First-principles data

We ran harmonic transition-state theory on RPBE//rev-vdW-DF2 on the reaction (CH3)2NNH2* → N(CH3)2* + NH2* on Mo(110) precovered with 10.7 O per nm² (1.12 nm² cell) (remark: the layer rearranges into a higher form than its reference, and a lower one may exist; the layer has a lower arrangement that the search missed) and found that its log10 of the forward rate constant in s⁻¹ at 200 °C is 5.8, its log10 of the forward rate constant in s⁻¹ at 300 °C is 7.2 and its log10 of the forward rate constant in s⁻¹ at 400 °C is 8.2.